Within a collision-limit estimate on CCSD(T)//PBE0-D3(BJ), the gas-phase reaction Ir(OAc)3 → Ir(OAc)2 + OAc (remark: not checked against measurements; the program warned about an electronic state) is found to have a log₁₀ of the upper-bound high-pressure-limit rate coefficient in s⁻¹ at 200 °C of -16.0, a log₁₀ of the upper-bound high-pressure-limit rate coefficient in s⁻¹ at 300 °C of -9.7 and a log₁₀ of the upper-bound high-pressure-limit rate coefficient in s⁻¹ at 400 °C of -5.2. Within a collision-limit estimate on CCSD(T)//PBE0-D3(BJ), the gas-phase reaction YCl3(NCMe) → YCl3 + MeCN (NCMe: acetonitrile) (remark: not checked against measurements) is found to have a log₁₀ of the upper-bound high-pressure-limit rate coefficient in s⁻¹ at 200 °C of 2.5.